First-principles data

bulk Janus 3R-molybdenum sulfoselenide, Se vacancy by r2SCAN+rVV10 with HSE06 band edges -> (−1/0) level relative to the valence band maximum 0.74 eV, (−1/0) level's depth below the conduction band minimum 0.62 eV, (−2/−1) level relative to the valence band maximum 1.21 eV, (−2/−1) level's depth below the conduction band minimum 0.16 eV
cubic diindium trioxide, Ga-on-In substitution by PBE0 -> (0/+1) level relative to the valence band maximum 0.62 eV
Hg3Se2Cl2 (I213), Hg on Se's site by HSE06 -> (0/+2) level relative to the valence band maximum 1.77 eV, (0/+2) level's depth below the conduction band minimum 1.12 eV, (−2/0) level relative to the valence band maximum 2.78 eV, (−2/0) level's depth below the conduction band minimum 0.11 eV
defect spinel Zn₂Ti₃O₈, Dy-on-Zn substitution by r2SCAN with HSE06 band edges (remark: further charges may be stable; 4f levels left out) -> (0/+1) level relative to the valence band maximum 4.20 eV, (0/+1) level's depth below the conduction band minimum 0.22 eV